Crystal & Theory & Remark & Segregation energy relative to the same defect in bulk TaN (negative = favourable) [eV] \\
\hline
diffusion of the O interstitial or interstitialcy along the (10-11) twin boundary in WC-type TaN & RPBE & not checked against measurements & -2.91 \\